Computed values

Crystal; System; Functional; Remark; Formation energy in the -1 charge state with the Fermi level at the valence band maximum [eV]
romarchite (SnO); Mn-on-Sn substitution (Mn_Sn), optimal growth conditions for doping, Mn at -1.19 eV and Sn at 0 eV on a chemical-potential scale where the pure elements are 0; r2SCAN+rVV10 with HSE06 band edges; "an unsure finite-size correction; the defect may not keep this charge in a larger cell; not checked against measurements"; 1.73